{"compound": "deposition of platinum on Pt(111) by thermal ALD cycles of Pt(CH₃)₂(1,5-C8H12)/CH₃CH(CH₃)OH", "system": "doses: 10 Pa for 2 s then 100 Pa for 10 s, with 5 s purges, cod: 1,5-cyclooctadiene", "method": "a mean-field microkinetic model on RPBE//rev-vdW-DF2 (worse than guessing on published processes)", "remark": "this model missed its lab check; the precursor already loosens a ligand as it lands; the model has no sink for the precursor's carbon, so any that stays limits growth; no growth of Pt; that may be false, as this functional puts deposition too far uphill", "net Pt loading per cycle at T = 100 °C [atoms/nm²]": 0.00, "net Pt loading per cycle at T = 200 °C [atoms/nm²]": 0.00, "net Pt loading per cycle at T = 300 °C [atoms/nm²]": 0.00, "net Pt loading per cycle at T = 400 °C [atoms/nm²]": 0.00}